Simulation summary

1. Ti3Rh2In3 in P-62m, (0001) surface, ending in 3 Ti over Rh2In3: DFT (r2SCAN) vacuum work function 3.0 eV
2. CaPtCuSi2 in I-4m2, (001) surface, ending in Ca over Si: DFT (r2SCAN) vacuum work function 2.7 eV
3. Hf2Co3Si4 in Pbcn, (001) surface, ending in half a plane of Hf over Si: DFT (r2SCAN) vacuum work function 3.8 eV
4. Mn3VP6O24 in No. 146, (10-11)-oriented surface, terminated by half a layer of O over O and Mn: DFT (r2SCAN) vacuum work function 8.3 eV
5. SnZr8 in No. 139, (1 1 0)-oriented surface, terminated by 3 Zr over 3 Zr: DFT (r2SCAN) vacuum work function 4.0 eV
6. Pt2Pd2SeS3 in No. 115, (0 0 1)-oriented surface, terminated by Pd over S: DFT (r2SCAN) vacuum work function 3.9 eV
7. ZrFe2Si2 in I4/mmm, (001) surface, ending in half a plane of Zr over Si: DFT (r2SCAN) vacuum work function 3.5 eV
8. Zn17La2 in No. 166, (11-20)-oriented surface, terminated by La2Zn5 over 2 Zn: DFT (r2SCAN) vacuum work function 3.5 eV
9. InPt5Si in No. 123, (1 1 2)-oriented surface, terminated by 2 Pt over PtInSi: DFT (r2SCAN) vacuum work function 5.1 eV
10. CrScC2 in No. 194, (0001)-oriented surface, terminated by C over Cr: DFT (r2SCAN) vacuum work function 5.6 eV
11. D022 Ni3V in No. 139, (1 0 1)-oriented surface, terminated by half a layer of Ni over Ni and V: DFT (r2SCAN) vacuum work function 4.7 eV
12. Al4Mn in No. 8, (0 2 1)-oriented surface, terminated by Al over Al and Al: DFT (r2SCAN) vacuum work function 4.1 eV
13. PdBa8O2 in No. 12, (0 1 0)-oriented surface, terminated by 2 Ba over Ba4PdO2: r²SCAN+rVV10 vacuum work function 2.3 eV
14. carbon in No. 166, (0001)-oriented surface, terminated by C over C: r²SCAN+rVV10 vacuum work function 4.3 eV; vs experiment: C (graphite): work function 4.47 eV ((0001) face, highly oriented pyrolytic graphite, tape-cleaved reference, UPS)
15. SrMnSb2 in P4/nmm, (001) surface, ending in Sr over Sb: r²SCAN+rVV10 vacuum work function 2.8 eV
16. YbB2 in P6/mmm, (10-11) surface, ending in B over Yb: DFT (r2SCAN) vacuum work function 3.0 eV
17. Pd2YbGe2 in No. 139, (0 0 1)-oriented surface, terminated by half a layer of Yb over Ge: DFT (r2SCAN) vacuum work function 2.6 eV
18. Zn6Mo in No. 225, (1 0 0)-oriented surface, terminated by 4 Zn over MoZn2: DFT (r2SCAN) vacuum work function 3.8 eV
19. Pt2Y5Sb in No. 140, (0 0 1)-oriented surface, terminated by half a layer of Sb over 2 Y: DFT (r2SCAN) vacuum work function 3.7 eV
20. GaZr6C4 in No. 63, (0 2 1)-oriented surface, terminated by half a layer of Zr over ZrGa: DFT (r2SCAN) vacuum work function 3.4 eV
21. Sc6GeS4 in No. 63, (0 0 1)-oriented surface, terminated by Sc over S and Sc: DFT (r2SCAN) vacuum work function 3.1 eV
22. ErCuGe in P63mc, (0001) surface, ending in Er over Ge: DFT (r2SCAN) vacuum work function 3.7 eV
23. Mg3Ti2Al18 in Fd-3m, (100) surface, ending in 4 Al over Al: DFT (r2SCAN) vacuum work function 4.2 eV
24. C15 Al2Ca in No. 227, (1 1 0)-oriented surface, terminated by Al over CaAl: DFT (r2SCAN) vacuum work function 4.3 eV
25. V5Ge3 in No. 140, (1 1 0)-oriented surface, terminated by half a layer of Ge over 2 V: DFT (r2SCAN) vacuum work function 4.8 eV
26. Al3Rh2NiZr2Hf in No. 38, (1 3 1)-oriented surface, terminated by 2 Rh over HfZr: DFT (r2SCAN) vacuum work function 4.2 eV
27. B2 cobalt monoaluminide, (1 1 1)-oriented surface, terminated by half a layer of Co over Al: DFT (r2SCAN) vacuum work function 4.4 eV
28. Au3Sc in No. 59, (0 1 0)-oriented surface, terminated by half a layer of ScAu over 2 Au: DFT (r2SCAN) vacuum work function 3.8 eV
29. TiRh4Ga3 in P4/mmm, (100) surface, ending in TiRh2Ga over Rh2Ga2: DFT (r2SCAN) vacuum work function 4.7 eV
30. europium hexaboride in No. 221, (1 1 1)-oriented surface, terminated by 3 B over Eu: DFT (r2SCAN) vacuum work function 4.4 eV; vs experiment: EuB6 (Pm-3m): work function 4.9 eV (thermionic emission)
31. Bi3Rh in No. 62, (1 0 0)-oriented surface, terminated by Bi over Bi, RhBi and Bi: r²SCAN+rVV10 vacuum work function 4.0 eV
32. ScOsGe in P-62m, (10-10) surface, ending in Sc over Ge: DFT (r2SCAN) vacuum work function 4.1 eV